Simulation summary

DD-PBE0 on HSE06 geometries gives C on Al's site in α-Al2O3 [R-3c] (charge +3, spin 1, about C1 symmetry, nucleus: Al with 6 O at 1.83 to 1.99 Å, 1.85 Å from the atom with the most spin) (remark: the sign means little, as η is near 1) a ²⁷Al nuclear quadrupole coupling constant (NQCC) of -2.32 MHz.